DFT results

[DD-PBE0 on HSE06 geometries] AlN (aluminum nitride), substitutional sulfur on the nitrogen site neighboring substitutional sulfur on the nitrogen site, charge -1, spin 1/2, about Cs symmetry, nucleus: Al with 4 N at 1.86 to 1.89 Å, 4.96 Å from the atom with the most spin, mean of 2 alike (remark: the isotropic part lacks core polarization): ²⁷Al Fermi contact coupling A_iso = 33.1 MHz, axial part b of the aluminum-27 hyperfine interaction (A∥ = A_iso + 2b) = 1.50 MHz
[DD-PBE0 on HSE06 geometries] α-Al2O3 (space group R-3c), Pt on Al's site, charge -1, spin 1, about C3 symmetry, nucleus: Al with 6 O at 1.84 to 2.01 Å, 2.81 Å from the atom with the most spin, mean of 3 alike (remark: the isotropic part lacks core polarization): ²⁷Al Fermi contact coupling A_iso = -3.08 MHz, axial part b of the aluminum-27 hyperfine interaction (A∥ = A_iso + 2b) = 0.65 MHz